DFT results

crystal, space group, measured, theory, result
RbSb, P21/c, RbSb (phase not stated): density = 4.08 g/cm³ (X-ray), r2SCAN+rVV10, mass per unit volume 4.16 g/cc; energy relative to competing phases -44 meV per atom; cohesive energy (E_coh) 2.38 eV atom⁻¹
AgSn2IrS6, No. 12, -, r2SCAN+rVV10, mass per unit volume 5.63 g/cc; energy relative to competing phases -33 meV per atom; cohesive energy (E_coh) 4.13 eV atom⁻¹
LiCrMoCl7, No. 13, -, r2SCAN meta-GGA, mass per unit volume 2.46 g/cc; energy relative to competing phases 13 meV per atom; cohesive energy (E_coh) 3.48 eV atom⁻¹
delta-tungsten mononitride, No. 187, density = 15940 kg/m³ (hexagonal), r2SCAN meta-GGA, mass per unit volume 16.13 g/cc; cohesive energy (E_coh) 6.53 eV atom⁻¹; density of states at the Fermi level 0.49 per eV per atom
LiSc3Al3Si2, No. 189, -, r2SCAN meta-GGA, mass per unit volume 3.02 g/cc; energy relative to competing phases 39 meV per atom; cohesive energy (E_coh) 4.32 eV atom⁻¹; density of states at the Fermi level 0.34 per eV per atom
Sr2CoSbO6, No. 12, -, r2SCAN+U, mass per unit volume 6.06 g/cc
holmium hydroxide, No. 146, Ho(OH)3 (P63/m): density = 6.02 g/cm³, r2SCAN+rVV10, mass per unit volume 4.11 g/cc; energy relative to competing phases 122 meV per atom
Cu3Rh4O8, No. 166, -, r2SCAN meta-GGA, mass per unit volume 6.48 g/cc; energy relative to competing phases 54 meV per atom; cohesive energy (E_coh) 4.52 eV atom⁻¹; density of states at the Fermi level 0.11 per eV per atom
rubidium sulfide, No. 57, "Rb2S (Fm-3m): density = 2912 kg/m³, or 2.912 g/cm³ (298 K); Rb2S (antifluorite, Fm-3m): cohesive energy = 189 kcal/mol", r2SCAN meta-GGA, mass per unit volume 2.95 g/cc; cohesive energy (E_coh) 2.65 eV atom⁻¹
ordered In0.5Al0.5S, No. 140, -, r2SCAN meta-GGA, mass per unit volume 3.75 g/cc; cohesive energy (E_coh) 3.98 eV atom⁻¹; density of states at the Fermi level 0.015 per eV per atom
ScHfCu2, No. 225, -, r2SCAN meta-GGA, mass per unit volume 8.66 g/cc; energy relative to competing phases 54 meV per atom; cohesive energy (E_coh) 4.71 eV atom⁻¹; density of states at the Fermi level 0.81 per eV per atom
FeTiNbO6, No. 102, -, r2SCAN+U, mass per unit volume 4.95 g/cc; energy relative to competing phases 23 meV per atom
Rh3Be5, No. 139, -, DFT (PBE), mass per unit volume 7.19 g/cc; energy relative to competing phases -4 meV per atom; cohesive energy (E_coh) 5.01 eV atom⁻¹; density of states at the Fermi level 0.21 per eV per atom
TiMoS2, No. 164, -, DFT (PBE), mass per unit volume 5.90 g/cc; energy relative to competing phases 199 meV per atom; cohesive energy (E_coh) 5.32 eV atom⁻¹; density of states at the Fermi level 0.66 per eV per atom
MnSbO4, No. 109, -, r2SCAN meta-GGA, mass per unit volume 6.05 g/cc; energy relative to competing phases 7 meV per atom; cohesive energy (E_coh) 4.64 eV atom⁻¹; density of states at the Fermi level 0.12 per eV per atom
CuPS3, No. 136, -, r2SCAN meta-GGA, mass per unit volume 3.00 g/cc; energy relative to competing phases -7 meV per atom; cohesive energy (E_coh) 3.54 eV atom⁻¹
Re3B, No. 63, "density = 19.36 g/cm³ (orthorhombic, theoretical density)", DFT (PBE), mass per unit volume 18.88 g/cc; energy relative to competing phases -22 meV per atom; cohesive energy (E_coh) 7.65 eV atom⁻¹; density of states at the Fermi level 0.58 per eV per atom
Na2TeI6, No. 162, -, r2SCAN+rVV10, mass per unit volume 4.41 g/cc; cohesive energy (E_coh) 2.22 eV atom⁻¹
HfZr5Pt3, No. 69, -, r2SCAN meta-GGA, mass per unit volume 11.14 g/cc; energy relative to competing phases 8 meV per atom; cohesive energy (E_coh) 6.58 eV atom⁻¹; density of states at the Fermi level 0.95 per eV per atom
TiFe2Zn, No. 139, -, r2SCAN meta-GGA, mass per unit volume 7.09 g/cc; cohesive energy (E_coh) 3.92 eV atom⁻¹; density of states at the Fermi level 0.688 per eV per atom
ThAs2O7, No. 15, "ThAs2O7 (β, orthorhombic): density = 5.6 g/cm³", DFT (PBE), mass per unit volume 3.94 g/cc; energy relative to competing phases -45 meV per atom; cohesive energy (E_coh) 5.43 eV atom⁻¹
FeIr, No. 221, -, DFT (PBE), mass per unit volume 15.28 g/cc; energy relative to competing phases 62 meV per atom; cohesive energy (E_coh) 6.16 eV atom⁻¹; density of states at the Fermi level 0.32 per eV per atom
CsNiSn2O6, No. 12, -, r2SCAN meta-GGA, mass per unit volume 4.90 g/cc; energy relative to competing phases 26 meV per atom; cohesive energy (E_coh) 4.52 eV atom⁻¹
pyrochlore Lu2Mn2O7, -, -, r2SCAN+U, mass per unit volume 8.04 g/cc
sodium iodate, No. 62, density = 4.4 g/cm³ (orthorhombic), r2SCAN meta-GGA, mass per unit volume 4.45 g/cc; energy relative to competing phases -95 meV per atom; cohesive energy (E_coh) 3.13 eV atom⁻¹
Fe2ScOsO8, No. 65, -, r2SCAN+U, mass per unit volume 6.00 g/cc; energy relative to competing phases 59 meV per atom
Ba2ZnPuO6, Fm-3m, -, r2SCAN meta-GGA, mass per unit volume 7.84 g/cc; energy relative to competing phases 33 meV per atom; cohesive energy (E_coh) 5.31 eV atom⁻¹
GdHfAl6, No. 107, -, r2SCAN meta-GGA, mass per unit volume 5.66 g/cc; energy relative to competing phases 65 meV per atom; cohesive energy (E_coh) 4.37 eV atom⁻¹; density of states at the Fermi level 0.25 per eV per atom
Mg3Pd, No. 194, -, r2SCAN meta-GGA, mass per unit volume 3.84 g/cc; energy relative to competing phases 26 meV per atom; cohesive energy (E_coh) 2.70 eV atom⁻¹; density of states at the Fermi level 0.46 per eV per atom
Lu2NiGe6, No. 38, -, r2SCAN meta-GGA, mass per unit volume 8.50 g/cc; energy relative to competing phases 24 meV per atom; cohesive energy (E_coh) 4.53 eV atom⁻¹; density of states at the Fermi level 0.21 per eV per atom
(POCl3)(P4O9), R3m, -, r2SCAN+D4, mass per unit volume 2.21 g/cc; energy relative to competing phases 64 meV per atom
GaGeBr3, R3c, -, vdW-DF-cx, mass per unit volume 4.09 g/cc; energy relative to competing phases 100 meV per atom